First-principles data

non-crystalline InGaZnO$_{4}$ formed by cooling at 270 kelvin per picosecond, O atom (bonded to 2 In and 1 Ga; 3.46 Å from the defect) at interstitial H (charge +1; as a hydroxyl; nearest metals Zn at 2.5 Å, Zn at 2.5 Å, In at 2.7 Å, Ga at 3.0 Å and Ga at 3.0 Å) | LAK on r²SCAN geometries (remark: such values missed their lab check; a learned potential made the glass) | quadrupole coupling C_Q of ¹⁷O: 5.15 MHz
amorphous In-Ga-Zn-O (In:Ga:Zn = 1:3:2), O atom (bonded to 1 In and 2 Ga; to 2 Ga and 1 Zn without the defect; 3.88 Å from the defect) at an O vacancy holding one H (charge -1; as H on metal; the missing O was bonded to 1 In, 1 Ga and 1 Zn; nearest metals Zn at 1.8 Å, In at 2.3 Å, Ga at 2.8 Å, Zn at 3.2 Å and Ga at 3.5 Å) | LAK on r²SCAN geometries (remark: such values missed their lab check; a learned potential made the glass; metals trap two of the electrons, and in HSE06 such forms are almost never as stable as charge +1; includes a lasting rearrangement of the glass) | quadrupole coupling C_Q of ¹⁷O: 4.15 MHz
amorphous In-Ga-Zn-O (In:Ga:Zn = 10:1:1), O atom (bonded to 2 In and 1 Ga; 3.86 Å from the defect) at interstitial H (charge -1; as H on metal; nearest metals In at 1.9 Å, In at 2.2 Å, In at 2.5 Å, In at 3.4 Å and In at 3.6 Å) | LAK on r²SCAN geometries (remark: such values missed their lab check; a learned potential made the glass; usually not the lowest form at this charge; includes a lasting rearrangement of the glass) | quadrupole coupling C_Q of ¹⁷O: 5.18 MHz
amorphous In-Ga-Zn oxide (In:Ga:Zn = 2:1:1), O atom (bonded to 3 In; to 4 In without the defect; 2.96 Å from the defect) at interstitial H (charge -1; as a hydroxyl; nearest metals In at 2.6 Å, In at 2.6 Å, Ga at 2.6 Å, In at 3.0 Å and In at 3.1 Å) | LAK on r²SCAN geometries (remark: such values missed their lab check; a learned potential made the glass; it may ionize in a larger cell; metals trap two of the electrons, and in HSE06 such forms are almost never as stable as charge +1; includes a lasting rearrangement of the glass) | quadrupole coupling C_Q of ¹⁷O: 4.23 MHz
In-Ga-O in the amorphous phase (In:Ga at. ratio 1:1), O atom (bonded to 3 In and 1 Ga; 2.97 Å from the defect) at an O vacancy (charge 0; the missing O was bonded to 1 In and 2 Ga; nearest metals Ga at 1.4 Å, Ga at 1.6 Å, In at 2.6 Å, In at 3.8 Å and In at 3.9 Å) | DFT-r2SCAN (remark: such values missed their lab check; a learned potential made the glass) | quadrupole coupling C_Q of ¹⁷O: 2.33 MHz | field-gradient asymmetry η: 0.76
amorphous In-Ga-Zn-O (In:Ga:Zn = 1:1:4), O atom (bonded to 1 In and 3 Zn at 1.91 to 2.15 Å), defect-free, quenched sample 1 | DFT-r2SCAN (remark: such values missed their lab check; a learned potential made the glass) | quadrupole coupling C_Q of ¹⁷O: 2.79 MHz | field-gradient asymmetry η: 0.65
amorphous In-Ga-Zn oxide (In:Ga:Zn = 3:1:2), O atom (bonded to 3 In and 1 Zn at 2.05 to 2.28 Å), defect-free, quenched sample 6 | HSE06 on r²SCAN geometries (remark: such values missed their lab check; a learned potential made the glass) | quadrupole coupling C_Q of ¹⁷O: 2.34 MHz
amorphous In-Ga-Zn-O (In:Ga:Zn = 5:1:3), O atom (bonded to 3 In and 1 Zn; 2.76 Å from the defect) at interstitial H (charge +1; as a hydroxyl; nearest metals Zn at 2.4 Å, In at 2.7 Å, In at 2.9 Å, In at 2.9 Å and In at 2.9 Å) | LAK on r²SCAN geometries (remark: such values missed their lab check; a learned potential made the glass; includes a lasting rearrangement of the glass) | quadrupole coupling C_Q of ¹⁷O: 2.96 MHz
amorphous In-Ga-Zn oxide (In:Ga:Zn = 2:3:1), O atom (bonded to 3 In; 3.03 Å from the defect) at an O vacancy holding two H (charge 0; as two H on metals; the missing O was bonded to 2 In, 1 Ga and 1 Zn; nearest metals In at 1.8 Å, Ga at 2.1 Å, Zn at 2.4 Å, In at 2.4 Å and In at 3.4 Å) | DFT-r2SCAN (remark: such values missed their lab check; a learned potential made the glass) | quadrupole coupling C_Q of ¹⁷O: 5.57 MHz | field-gradient asymmetry η: 0.33
amorphous In-Ga-Zn oxide (In:Ga:Zn = 2:1:3), O atom (bonded to 3 In and 1 Ga; to 2 In and 1 Ga without the defect; 3.70 Å from the defect) at interstitial H (charge +1; as a hydroxyl; nearest metals Zn at 2.5 Å, In at 2.7 Å, In at 2.7 Å, In at 2.7 Å and Zn at 2.9 Å) | LAK on r²SCAN geometries (remark: such values missed their lab check; a learned potential made the glass; includes a lasting rearrangement of the glass) | quadrupole coupling C_Q of ¹⁷O: -2.23 MHz
amorphous In-Ga-Zn-O (In:Ga:Zn = 1:1:2), O atom (bonded to 2 In and 2 Zn; 3.20 Å from the defect) at an O vacancy holding two H (charge +2; as one H on metal and a hydroxyl; the missing O was bonded to 2 In and 2 Zn; nearest metals In at 2.0 Å, Zn at 2.5 Å, In at 2.8 Å, Zn at 3.1 Å and Zn at 3.5 Å) | HSE06 on r²SCAN geometries (remark: such values missed their lab check; a learned potential made the glass; the sign means little, as η is near 1) | quadrupole coupling C_Q of ¹⁷O: -1.00 MHz
amorphous In-Ga-Zn-O (In:Ga:Zn = 5:1:6), O atom (bonded to 1 Ga and 3 Zn; to 1 Ga and 2 Zn without the defect; 3.70 Å from the defect) at an O vacancy (charge +2; the missing O was bonded to 1 In and 3 Zn; nearest metals Zn at 1.8 Å, Zn at 2.4 Å, Zn at 2.5 Å, Zn at 2.9 Å and In at 3.2 Å) | DFT-r2SCAN (remark: such values missed their lab check; a learned potential made the glass) | quadrupole coupling C_Q of ¹⁷O: -3.70 MHz | field-gradient asymmetry η: 0.49